Calculated properties

IrTi2Si3 (P4/mmm) (on the lattice of Ru2IrSi3) was studied in HSEsol, where its calculated band gap Eg equals 0.00 eV.

Within r2SCANh, Zn2Hg3CdSe6 (P3m1) (on the lattice of CdHg3Zn2S6) is found to have a calculated band gap Eg of 0.92 eV.

NbLi3S4 (P-43m) was studied in hybrid DFT (HSE06), where its calculated band gap Eg equals 3.81 eV.

Within hybrid DFT (HSE06), FeInF6 (P-1) is found to have a calculated band gap Eg of 5.11 eV.

Within hybrid DFT (HSE06), calcium indate (CaIn2O4) (Cmcm) (on the lattice of CaSc2O4) is found to have a calculated band gap Eg of 3.61 eV. In the lab, unstrained CaIn2O4 (Pnma) shows a band gap of 3.2 eV (powder, approximate, RuO2-loaded photocatalyst).

Ru2NbCN2 (Amm2) was studied in SCAN, where its calculated band gap Eg equals 0.00 eV.

Within DFT-PBEsol, Au2Ca2SeTeF2 (P4mm) (on the lattice of Ca2Ag2SeTeF2) is found to have a calculated band gap Eg of 0.29 eV.

Within TPSSh, Al3PAsSb (Cm) is found to have a calculated band gap Eg of 1.27 eV.